| Compound | Case | Theory | Remark | Energy to release H to an interstitial site 3.5 Å into amorphous SiO₂, Fermi level at the CBM of amorphous La₂O₃ [eV] |
|---|---|---|---|---|
| an O vacancy with added H near the interface of amorphous La2O3 on amorphous SiO2 | 0.3 Å into the amorphous SiO2 from interface 1 | HSE06 | one site in one model; includes a wider rearrangement of the stack; its depth differs with its charge; not checked against measurements | 0.25 |